First-principles data

LDA predicts that neutral V_Sb in orthorhombic In2AlAs2Sb (Imm2, no. 44) (30-atom cell) has a computed widest gap near the Fermi level of 0.521 eV and a computed gap between filled and empty levels of 0.000 eV.